Simulation summary

When CB electrons in tantalum dioxide (space group Pbca) is calculated with r2SCAN with spin–orbit coupling (remark: The undoped crystal's own electrons and holes change the coefficient by 10 μV/K or more up to 10²⁰ per cm³ at 300 K, up to 10²⁰ at 600 K and up to 10²⁰ at 900 K, and the second set's often at heavier doping and lower temperature too. Those values hang on the overlap, and on giving electrons and holes the same relaxation time. r2SCAN can close a real gap. HSE06 gives these bands a gap of 0.45 eV), the Seebeck coefficient at 600 K (doping 1e+18 per cm³) is -39 μV/K, the Seebeck coefficient at 600 K (doping 1e+19 per cm³) is -41 μV/K, the Seebeck coefficient at 600 K (doping 1e+20 per cm³) is -60 μV/K and the Seebeck coefficient at 600 K (doping 1e+21 per cm³) is -46 μV/K.